AlGaN2 (P3m1) by PW91 => theoretical width of the largest electronic gap close to E<sub>F</sub> 2.878 eV, theoretical ε(lowest unoccupied) − ε(highest occupied) 2.878 eV
PdAsSe (P213), (110) surface, 12.9 Å film by DFT-PBEsol => density of states N(E) averaged over approximately E<sub>F</sub> ± 0.2 eV 0.402 states/eV per atom
RbO (Immm, orthorhombic) by DFT-PBEsol => formation energy from the elements -1.09 eV per atom; vs lab value: formation enthalpy = -472 kJ/mol for Rb2O2 (298 K)
Bi<sub>4</sub>Pt<sub>4</sub>Hf<sub>2</sub>SrBa (R3m, rhombohedral) by DFT-PBEsol (remark: doubtful: the cell and its end members may not have kept one structure) => mixing energy relative to SrHfPt<sub>2</sub>Bi<sub>2</sub> and BaHfPt<sub>2</sub>Bi<sub>2</sub> in the R3m structure -0.162 meV/atom
ZnMg<sub>2</sub>O<sub>3</sub> (P-3m1, trigonal), neutral zinc-on-magnesium antisite, 24-atom cell, from the pure elements by DFT-PBE (remark: doubtful: it includes the strain energy of another functional's geometry) => ΔE<sub>f</sub> 2.91 eV
cubic Ti<sub>2</sub>C, (001)-oriented surface, 6.5 Å film by DFT-PBEsol => electron work function 3.87 eV
AlPO<sub>4</sub> (I-4, tetragonal), neutral aluminum-on-phosphorus antisite, under -1% of biaxial strain in the (001) plane, 30-atom cell by DFT-PBEsol => mean outward relaxation of the nearest neighbours around the defect 0.182 Å, maximum displacement of a host atom from its unrelaxed position 0.279 Å
In<sub>2</sub>PBr (Pmn2<sub>1</sub>, orthorhombic), nanosheet, 2 layers by PBE+D3(BJ) (remark: doubtful: the k-points may have missed a band edge, or a crossing of bands) => theoretical minimum direct band gap 1.131 eV